Within ωB97M-V/SMD//B3LYP-D4, the aqueous reaction in which ethaneperoxoic acid oxidizes GeH₃-H at its Ge–H bond (one-step oxidation, [etchant] = 1 M, 3 extra explicit H2O) (remark: this method missed its lab check; probably too high, as this functional overestimates saddles with a long O-O bond) is found to have an electronic energy of the transition state relative to the separated reactants (Ge-O forms, H-O forms, Ge-H breaks and O-O breaks) of 102.3 kJ/mol. Within PBE0-D3(BJ)//ωB97X-D3(BJ), the gas-phase abstraction Co(tmeda)Cl2 + H → Co(tmeda)Cl + HCl (tmeda: tetramethylethylenediamine) (remark: the same calculation in ωB97M-V missed its lab check on transition metals' reaction enthalpies) is found to have a H(products) − H(reactants) at 298 K of -6.4 kJ mol⁻¹.